First-principles data

- BaIrNiSi2 in I-4m2, Co incorporated on the Ni sublattice, 1 in 5: r2SCAN substitutional energy 0.08 eV
- Mg2HfIn in P4/mmm, neutral In interstitial, 32-atom cell, from the pure elements: MACE-MPA-0 (machine-learned potential) E_form 2.14 eV
- MnFeCoNi in P3m1, (11-20)-oriented surface, 3.7 Å film: PBEsol+DMFT largest paramagnetic-state d-shell local moment at long times 3.967 μ_B, largest instantaneous d-shell magnetic moment 4.045 μ_B
- A15 Mo3Al in Pm-3n, Bi substituting for Al, 1 in 8: LDA (remark: doubtful: it includes the strain energy of another functional's geometry) substitutional energy 3.00 eV
- Ca2GeP2 in Cmc21: HSE06 calculated largest spacing between adjacent energy levels near the Fermi level 0.640 eV, calculated electronic gap between occupied and empty levels 0.640 eV
- CdHg3BeSTe4 in Pm: PBEsol energy relative to the composition-weighted average of Cd4BeSTe4 and Hg4BeSTe4 in their R3m forms 5.052 meV/atom
- Mg6LaSc in P4/mmm, Nb incorporated on the Sc sublattice, 1 in 4: r2SCAN density of states within about 0.4 eV of the Fermi energy 0.533 states/eV per atom
- Fr2KAgF6 in Fm-3m, neutral native F interstitial, 30-atom cell: r2SCAN density of states within about 0.4 eV of the Fermi energy 0.639 states/eV per atom
- IrAsTe in P213, (001) surface, 15.4 Å film: r2SCAN+rVV10 ionisation energy 5.10 eV
- Mg3CdZn3O7 in Cm, neutral Zn vacancy defect (site 2 of 3), 28-atom cell: HSE06 calculated largest spacing between adjacent energy levels near the Fermi level 1.101 eV, calculated electronic gap between occupied and empty levels 0.540 eV, total spin magnetic moment of the cell 2 μ_B, maximum atom-resolved spin moment 0.662 μ_B
- TiSn3S7Se in R3m, neutral native Se interstitial, 24-atom cell: HSE06 calculated largest spacing between adjacent energy levels near the Fermi level 0.228 eV, calculated electronic gap between occupied and empty levels 0.000 eV, total spin magnetic moment of the cell 0.000 μ_B, maximum atom-resolved spin moment 0.000 μ_B
- Zr2TiAl3 in P63/mmc, (10-10) surface, 14.0 Å film: HSE03 (remark: doubtful: it includes the strain energy of another functional's geometry) specific surface energy 1.73 J/m^2
- YCuP in P-6m2: r2SCAN a-axis length 3.917 angstrom, lattice parameter c 3.961 angstrom, mass density 5.787 g/cm3, mean nearest-neighbour (NN) spacing 2.510 angstrom, smallest interatomic separation 2.262 angstrom
- SrCu3O4 in P4/mmm: PBEsol+DMFT largest paramagnetic-state d-shell local moment at long times 0.812 μ_B, largest instantaneous d-shell magnetic moment 0.929 μ_B
- Sc3Ag4Ge2 in P31m, neutral native Ag interstitial, 27-atom cell: r2SCAN largest atomic shift in the host crystal 1.060 angstrom
- CoTcCl6 in P-31m: HSE03 calculated largest spacing between adjacent energy levels near the Fermi level 2.305 eV, calculated electronic gap between occupied and empty levels 2.305 eV, maximum atom-resolved spin moment 2.621 μ_B